CsNaSr2Cl6 in Pmn2_1, no. 31 was studied in r²SCAN+rVV10, where its calculated energy gap equals 5.83 eV.
Hf2TaB6 in P6_3/mmc, no. 194 was studied in DFT (r2SCAN), where its calculated energy gap equals 0.00 eV.
Within hybrid DFT (HSE06), TlHgBr3 in Cmcm, no. 63 is found to have a calculated energy gap of 2.52 eV.
Within r²SCAN+U, FeTcF6 in P-1, no. 2 is found to have a calculated energy gap of 1.51 eV.